DFT results

With rev-vdW-DF2, we obtain for CH3OH(ads) on PF3-precovered Mo(110) with a PF3 areal density of 3.6 × 10^14 cm⁻² (1.12 nm² surface supercell) a shortest bond from adsorbate O to surface Mo of 2.17 Å, a C-H bond length within the adsorbate of 1.10 Å, a C-O bond length within the adsorbate of 1.45 Å and a O-H bond length within the adsorbate of 0.98 Å.
With r2SCAN on r2SCAN+rVV10 geometries, we obtain for the reaction Si-N + H2 → Si-H + H-N of one molecule with one Si-N bond in amorphous Hf2Si2O5N2 (at one 1.74 Å bond picked as typical, with the attacked Si bonded to 1 O and 3 N, and the leaving N to 2 Si and 1 Hf at angles of 91° and 138° to the bond) (remark: the same calculation in r2SCAN+rVV10 missed its lab check on reaction energies; a learned potential made the glass; the search is unsure in glasses with a metal; the attacked bond doesn't fully break) a reaction energy (from the free gas and the empty glass, negative if favourable) of 1.27 eV.
Calculations on the reaction NH2(g) + H* → NH3(g) (abstraction by a radical) at a surface N atom on hydrogen-covered InN(000-1) (θ_H = 0.75 ML, cell area 1.30 nm²) with r2SCAN+rVV10 (remark: not checked against measurements) yield an adsorption energy before reaction (negative if bound) of -0.68 eV, a reaction energy (from the separated reactants to the separated products) of -0.11 eV, a reaction energy (from the separated reactants to the adsorbed products, before desorption) of -0.56 eV and a desorption energy of the gaseous product of 0.45 eV.
With ωB97M-V//ωB97X-D3(BJ), we obtain for the reactant complex of the gas-phase protolysis CuI + HN(CH3)2 → Cu(N(CH3)2) + HI (singlet) (remark: not checked against measurements) an enthalpy at 298 K relative to the separated reactants of -155.4 kJ/mol.
With rev-vdW-DF2//r2SCAN+rVV10, we obtain for the reaction HBr(g) → Br(surface) + 1/2 H2(g) on Br-adsorbed GaAs(110) (θ = 1.5 Br/nm², initially adsorbate-free surface) (surface unit cell of 1.35 nm²) (remark: r2SCAN+rVV10 missed its lab check on metals) a mean reaction energy (from zero up to this coverage) of -0.89 eV.
With r2SCAN on HSE06 geometries, we obtain for a Si substitutional on B paired with a B-on-N antisite in h-BN in P6_3/mmc (at the measured lattice, charge 0, spin 1/2, about Cs symmetry, nucleus: Si with 2 N at 1.66 Å and 1 B at 1.76 Å, part of the defect, 1.76 Å from the atom with the most spin) a net spin on the atom (in its Voronoi cell) of 0.113 electrons.
With r2SCAN with semicore states, we obtain for the 98 O atoms in a-In–Ga–Zn–O with cation ratio In:Ga:Zn = 3:1:1 (undefected host, quenched structure no. 5) (remark: such values missed their lab check; a learned potential made the glass) a mean size of the quadrupole coupling C_Q of ¹⁷O (over all) of 3.45 MHz, a mean size of the quadrupole coupling C_Q of ¹⁷O (over the 47 bonded to 3 metals) of 4.72 MHz and a mean size of the quadrupole coupling C_Q of ¹⁷O (over the 51 bonded to 4 metals) of 2.28 MHz.
With transition-state theory on r2SCAN+rVV10, we obtain for the etch step (*NH)2(*O)SiF + HF(g) + H2O(g) → (*NH)2SiF2 + *OH + H2O(g) (HF breaking the Si-O back bond, with H2O as the proton's relay; NH in place of two of the site's O neighbours) on α-cristobalite SiO2(101) surface with 4.9 single silanols/nm² (1.63 nm² supercell) (remark: this method missed its lab check on barriers; a lower path may exist) a log10 of the rate constant of crossing the barrier in s⁻¹ (from the adsorbed state, 25 °C) of -20.0, a log10 of the rate constant of crossing the barrier in s⁻¹ (from the adsorbed state, 250 °C) of -6.8 and a log10 of the rate constant of crossing the barrier in s⁻¹ (from the adsorbed state, 600 °C) of 0.3.
Calculations on an O atom (bonded to 1 In and 2 Ga; 3.21 Å from the defect) at interstitial H (charge +1; as a hydroxyl; nearest metals In at 2.7 Å, In at 2.8 Å, In at 3.0 Å, Ga at 3.2 Å and Ga at 3.3 Å) in low-density non-crystalline InGaZnO4 (mass density 5.53 g/cm³) with LAK on r2SCAN geometries (remark: such values missed their lab check; a learned potential made the glass; includes a lasting rearrangement of the glass) yield a quadrupole coupling C_Q of ¹⁷O of 4.85 MHz.
With r2SCAN+rVV10 on rescaled rev-vdW-DF2 geometries, we obtain for interstitial H in the subsurface of Si/Ti-terminated Ti5Si3(0001) (most favorable subsurface site in the 2.15–4.3 Å depth range for the most weakly adsorbed atom at a coverage of 10.4 H atoms per nm² (5 per supercell), the rest left on the surface) (remark: the same calculation in rev-vdW-DF2 missed its lab check on pure metals; the slab may have a lower magnetic state) an energy relative to H on the surface of -0.47 eV.
With r2SCAN ΔSCF on r2SCAN+rVV10 geometries, we obtain for an N atom (bonded to 2 C and Ta; N-C 1.45 Å, N-Ta 2.04 Å) of intact adsorbed Ta(NMe2)5 on fluorinated m-HfO2(-111) slab with 18.3 F atoms per nm² of surface (0.76 nm⁻² coverage) (remark: its lab check passed, but had no case like this; the surface is metastable, as it has a lower form; a bond of the surface opens) a core-level N 1s binding energy (from the vacuum level of the adsorbate-free surface, calibrated to one measured line) of 405.85 eV.
With ωB97M-V/SMD//B3LYP-D4, we obtain for OH⁻-mediated Zr–O bond scission in the ZrO2 model cluster Zr(OH)2F-OZr(OH)3 in water (3 more waters included explicitly, 1 mol dm⁻³ etchant, proceeds by hydrolysis) (remark: this method missed its lab check; includes the metal's uptake of water; the metal may hold too few waters; forms with a further bridge, which can be much lower, were left out) a Gibbs energy of the reactant complex relative to the separated reactants (25 °C) of -133.1 kJ/mol and a Gibbs energy of the transition state relative to the separated reactants (Zr-O breaks, 25 °C) of -81.6 kJ/mol.
With rev-vdW-DF2, we obtain for an ordered monolayer of the thiol C18H38S (R-SH → RS* + ½ H2, R = octadecyl) on pristine (001) surface of β-Mo2N (grafting density 3.69 molecules/nm², 2 per simulation cell) (remark: this kind of calculation missed its lab check; r2SCAN+rVV10's magnetism here may be an artefact; such changes were mostly too negative) a change in work function on coating of -0.97 eV.
With RPBE on rescaled r2SCAN geometries, we obtain for an isolated 2 nm thick (101) slab of Al3Zr in I4/mmm (D023, 41 atomic planes, Al on top and bottom, termination cut 0.49 Å over the next Al layer, 300 K, j ∥ [1-1-1]) (remark: not checked against measurements) a ballistic conductance per width (Fermi level shifted by -0.2 eV) of 6.12 G₀/nm, a ballistic conductance per width (Fermi level shifted by -0.1 eV) of 6.58 G₀/nm, a ballistic conductance per width (Fermi level shifted by +0.1 eV) of 4.75 G₀/nm and a ballistic conductance per width (Fermi level shifted by +0.2 eV) of 4.52 G₀/nm.
With DFT-PBEsol, we obtain for polar orthorhombic (Pca21) HfO2 with Lu on 6.25% of the cation sites and compensating vacancies on 1.56% of the O sites ((001) film at -2% biaxial strain, one quasi-random Hf30Lu2O63 cell, uniform polarization reversal through the tetragonal structure) (remark: not checked against measurements) a switching barrier of 59.5 meV per formula unit, an energy of the reversed state relative to the start, with the dopants left in place of 12.4 meV per formula unit and a spontaneous polarization (half the charge switched along c) of 55.5 μC/cm².
With DFT (r2SCAN), we obtain for an O atom (bonded to 2 Ga and 1 Zn; 2.16 Å from the defect) at interstitial H (charge +1; as a hydroxyl; nearest metals Ga at 2.4 Å, Ga at 2.5 Å, Ga at 2.9 Å, Ga at 3.1 Å and Zn at 3.3 Å) in Ga-Zn-O in the amorphous phase (Ga:Zn at. ratio 5:1) (remark: such values missed their lab check; a learned potential made the glass) a quadrupole coupling C_Q of ¹⁷O of -4.73 MHz and a field-gradient asymmetry η of 0.50.
Calculations on a Zn atom (bonded to 4 O; 3.15 Å from the defect) at an O vacancy (charge 0; the missing O was bonded to 2 Ga and 1 Zn; nearest metals Ga at 1.5 Å, Ga at 1.6 Å, Zn at 2.4 Å, Zn at 3.1 Å and Ga at 3.2 Å) in Ga-Zn-O in the amorphous phase (Ga:Zn at. ratio 2:1) with DFT (r2SCAN) (remark: not checked against measurements; a learned potential made the glass; with the core hole its sign may differ) yield an initial-state Zn 1s binding-energy shift (relative to its element's mean in the defect-free film) of 0.10 eV and an initial-state Zn 1s binding-energy shift (relative to the same atom without the defect) of -0.03 eV.
With RPBE//rev-vdW-DF2, we obtain for the reaction AlH(CH3)2* → AlH(CH3)* + CH3* on Al-terminated Al3Ti(110) precovered with 15.0 F per nm² (1.4 nm² cell) (remark: the surface itself rearranges; an adsorbed state may be short-lived; the layer has a lower arrangement that the search missed; the barrier may be too high, as the path starts above the reactants' lowest state; the saddle has no imaginary mode on a rigid slab; the layer rearranges into a higher form than its reference, and a lower one may exist; may include a further rebuilding of the surface; the saddle is mainly another motion than the bond's breaking) an activation barrier from the adsorbed reactant of 1.59 eV.
With r2SCAN+rVV10 on rev-vdW-DF2 geometries, we obtain for an ordered monolayer of the alkyne C6H10 (R-C≡CH → RCC* + ½ H2, R = butyl) on clean Ta(110) (remark: not checked against measurements; a small difference, which magnifies errors) a reaction energy per added molecule (on going from 3.72 to 4.35 per nm², negative if favourable) of -4.7 eV and a reaction energy per added molecule (on going from 4.35 to 5.21 per nm², negative if favourable) of -3.3 eV.
With rev-vdW-DF2, we obtain for CH3CH2I adsorbed on the (0001) face of ruthenium with an existing adlayer of 2.5 acac/nm² (1.59 nm² cell, acac: acetylacetonate) a net Bader charge on the adsorbate of 0.13 e, a work function change on adsorption of 0.09 eV and a highest harmonic wavenumber of the adsorbate of 3035 cm-1.
Calculations on a Cl interstitial defect in ScAl7N8 in Cm (alloy with ordered site occupancies) with DD-RSH-CAM (remark: a lower state may be missing; not converged with the cell's size; this method missed its lab check) yield a transition level above valence band (+1/-1) of 3.68 eV and a transition level below conduction band (+1/-1) of 2.33 eV.
With ωB97M-V//ωB97X-D3(BJ), we obtain for the gas-phase ligand-exchange reaction SiHCl(CH3)2 + AlH3 → SiH2ClCH3 + AlH2(CH3) (remark: not checked against measurements) an activation enthalpy at 298 K (from separated reactants, singlet path) of 81.2 kJ/mol.
With r2SCAN+rVV10, we obtain for a P interstitial defect in B1 PbS a distance from the P atom to its nearest neighbour, S (charge +3) of 2.06 Å and a distance from the P atom to its nearest neighbour, S (charge -1) of 2.05 Å.
With hybrid DFT (HSE06), we obtain for Mg on Hf's site next to a vacancy of O in HfZrO4 in Pc (on the O site with 2 Hf + 1 Zr neighbours at a mean 2.11 Å, net spin 0 μB at charge +2 and 1 μB at charge +1) (remark: one charge is never the lowest (negative U); one vibration describes it poorly; the host also self-traps holes; such barriers missed their lab check, and real ones can be far lower) a classical capture barrier from the configuration-coordinate curves (hole capture at charge +1) of 0.56 eV.
Calculations on [ScF3(OH)(H2O)2]− in water (geometry: distorted octahedral, multiplicity: 1) with ωB97M-V/SMD//B3LYP-D4 with no outer waters yield an intrinsic atomic orbital charge on Sc of 1.38 e, a mean intrinsic atomic orbital charge per F ligand of -0.68 e, a mean intrinsic atomic orbital charge per water ligand of 0.13 e, an intrinsic atomic orbital charge on the hydroxide ligand of -0.60 e and an intrinsic atomic orbital charge on the most positive H of 0.428 e.
Calculations on an N atom (in C8H27HfN4; bonded to H, 2 C and Hf; donating an H bond to O; one of 3 alike) of reacted Hf(NMe2)4 (turned into C8H27HfN4 (with H3 from the slab, on O)) on TiN(111) with a complete O monolayer at the would-be N positions and 1/3 ML of H bound to O (0.62 nm⁻² coverage) with RPBE ΔSCF on r2SCAN+rVV10 geometries (remark: not checked against measurements; an idealized termination; other products may be lower; the hole is probably overscreened in this small cell) yield a core-level N 1s binding-energy shift (relative to N bonded to 2 C and Hf in gaseous Hf(NMe2)4, after adding the adsorbate-free surface's work function) of 1.41 eV.
Calculations on Sb at the coincidence boundary between Cu (111) and Ru (0001) (one impurity atom per 0.72 nm², near-coincidence match of 13:12 surface cells, in-plane rotation 16.1°, misfit accommodated by straining the ruthenium -2.7% and -2.7%) with RPBE (remark: the same calculation in r2SCAN missed its lab check; an idealized interface, with no sites tried inside the Ru; the conductor would break within itself first) yield a Rice-Wang change in the work of separation per solute atom (negative if embrittling) (solute on the Cu fracture surface) of -0.99 eV.
Calculations on the gas-phase ligand-exchange reaction Al(C2H5)(CH3)Cl + Zn(C2H5)2 → Al(C2H5)2Cl + Zn(C2H5)(CH3) with transition-state theory with Eckart tunneling on ωB97M-V//ωB97X-D3(BJ) (remark: not checked against measurements; overstated, as the saddle lies below the reactants) yield a log10 of the reaction probability per collision (100 °C, high-pressure limit) of -0.3, a log10 of the reaction probability per collision (200 °C, high-pressure limit) of -1.2, a log10 of the reaction probability per collision (300 °C, high-pressure limit) of -2.1 and a log10 of the reaction probability per collision (400 °C, high-pressure limit) of -2.7.
With r2SCAN on HSE06 geometries, we obtain for a Si substitutional on In paired with a P-on-In antisite in InP (charge +2, spin 1/2, about Cs symmetry, nucleus: P with 3 P at 2.24 to 2.25 Å, part of the defect, 2.8 Å from the atom with the most spin) (remark: the isotropic part lacks core polarization) an isotropic ³¹P hyperfine coupling a of 1608 MHz and an axial ³¹P hyperfine coupling b (A∥ = a + 2b) of 64.0 MHz.
Calculations on a free-standing 1.17 nm thick (001) film of MoSi2 in I4/mmm (9 atomic layers, both faces Si-terminated and cut 1.29 Å above the next Mo layer, with 9.7 N atoms/nm² adsorbed in an ordered layer on the top face) with DFT (r2SCAN) yield a height of N above the film's highest atom of 0.57 Å and a shortest distance from adsorbed N to Si of 1.70 Å.
Calculations on scission of surface-bound CHCO into surface-bound CH and CO on the Al/Ru termination of RuAl(110) with optB88-vdW//rev-vdW-DF2 (remark: not checked against measurements) yield a reaction energy (each species adsorbed separately) of -1.24 eV.
Calculations on an In atom (bonded to 4 O at 2.06 to 2.35 Å and 1 C at 2.17 Å; bonded to the added C; 0.8 Å into the amorphous In3GaZn2O8 from the interface) at C on O's site with added H (charge +5; 0.7 Å into the amorphous In3GaZn2O8 from the interface) in a stack of bilayer of a-Al2O3 on top of a-In3GaZn2O8 with hybrid DFT (HSE06) (remark: one small model of the interface; includes a wider rearrangement of the stack; an unsure alignment; atoms move off their sites) yield an intrinsic-atomic-orbital (IAO) charge of In (ground state) of 1.15 e.